CaPtGe (Imm2), at 3 GPa
functional: DFT (r2SCAN)
density of states within about 0.2 eV of the Fermi level: 0.333 states/eV per atom

Ga3BN3As (P3m1, no. 156)
functional: r²SCAN-L
density of states within about 0.2 eV of the Fermi level: 0.125 states/eV per atom